Calculated properties

According to rSCAN, the (11-20) face of Bi2Sb2Te3 (space group R-3m, No. 166) (4.4 Å thick layer) (remark: doubtful: it includes the strain energy of another functional's geometry) has a surface energy γ of 0.26 J/m². At the hybrid DFT (HSE06) level, the (100) face of MgYAl4 (space group Immm, No. 71) (6.7 Å thick layer) (remark: doubtful: it includes the strain energy of another functional's geometry) shows a surface energy γ of 1.13 J/m². According to HISS, the (100) face of Pt5Sn (space group C2/m, No. 12) (16.7 Å thick layer) (remark: doubtful: it includes the strain energy of another functional's geometry) has a surface energy γ of 1.89 J/m². At the hybrid DFT (HSE06) level, the (010) surface of Al2Te3 (space group Cc) (19.0 Å film) shows a surface energy γ of 0.30 J/m².